Calculated properties

MgZn3Se4 (space group P-43m), interstitial Si, an ordered alloy by HSE06 hybrid DFT → shortest Si–Se separation, defect charge +2 2.46 angstrom, shortest Si–Se separation, defect charge +1 2.36 angstrom, shortest Si–Zn separation, defect charge 0 2.29 angstrom